- V₁₀Si₆B [P3̄1m, trigonal]: r2SCAN interband contribution to ε_2 at 0.5 eV 82, interband contribution to ε_2 at 0.75 eV 58, interband contribution to ε_2 at 1 eV 36, interband contribution to ε_2 at 1.25 eV 34, interband contribution to ε_2 at 1.5 eV 29, interband contribution to ε_2 at 2 eV 21
- LaNiN [P4₂/mmc, tetragonal]: r2SCAN interband contribution to ε_2 at 0.5 eV 30, interband contribution to ε_2 at 0.75 eV 24, interband contribution to ε_2 at 1 eV 16, interband contribution to ε_2 at 1.25 eV 12, interband contribution to ε_2 at 1.5 eV 13, interband contribution to ε_2 at 2 eV 14
- YSc₄Rh₅ [P4/mmm, tetragonal]: r2SCAN interband contribution to ε_2 at 3 eV 6.4, interband contribution to ε_2 at 5 eV 13
- SrYIn₂ [P4/mmm, tetragonal]: r2SCAN interband contribution to ε_2 at 0.5 eV 14, interband contribution to ε_2 at 0.75 eV 24, interband contribution to ε_2 at 1 eV 21, interband contribution to ε_2 at 1.25 eV 20, interband contribution to ε_2 at 1.5 eV 22, interband contribution to ε_2 at 2 eV 26
- ScFeNiSi₂ [I4̄m2, tetragonal]: r2SCAN interband contribution to ε_2 at 0.5 eV 82, interband contribution to ε_2 at 0.75 eV 54, interband contribution to ε_2 at 1 eV 33, interband contribution to ε_2 at 1.25 eV 23, interband contribution to ε_2 at 1.5 eV 18, interband contribution to ε_2 at 2 eV 14
- Hf3IrGa3 [Cmcm]: r2SCAN interband contribution to ε_2 at 0.5 eV 75, interband contribution to ε_2 at 0.75 eV 44, interband contribution to ε_2 at 1 eV 34, interband contribution to ε_2 at 1.25 eV 29, interband contribution to ε_2 at 1.5 eV 23, interband contribution to ε_2 at 2 eV 18
- ZrTaP [Pnma]: r2SCAN interband contribution to ε_2 at 3 eV 15, interband contribution to ε_2 at 5 eV 12
- Pd₆SnTe₂ [I4mm, tetragonal]: r2SCAN interband contribution to ε_2 at 0.5 eV 66, interband contribution to ε_2 at 0.75 eV 51, interband contribution to ε_2 at 1 eV 49, interband contribution to ε_2 at 1.25 eV 37, interband contribution to ε_2 at 1.5 eV 30, interband contribution to ε_2 at 2 eV 18